First-principles data

At the r2SCAN level, Sr2Mg5Zn12 [R-3m] shows an unscreened Drude plasma frequency ħω_p of 4.02 eV, a lowest unscreened intraband plasma energy over electric-field directions of 3.63 eV, a position of the lowest plasmon resonance of 11.41 eV, a quasi-static Q$_{LSPR}$ (−ε$_1$/ε$_2$) at 633 nm of 1.0, a solar absorptance α$_s$ (opaque) of 24 % and a daylight transmission at 10 nm thickness of 20 %.
At the r2SCAN level, La8Ir3 [R-3] shows an unscreened Drude plasma frequency ħω_p of 1.83 eV, a lowest unscreened intraband plasma energy over electric-field directions of 1.76 eV, a position of the lowest plasmon resonance of 10.30 eV, a quasi-static Q$_{LSPR}$ (−ε$_1$/ε$_2$) at 633 nm of 0.29, a solar absorptance α$_s$ (opaque) of 44 % and a daylight transmission at 10 nm thickness of 35 %.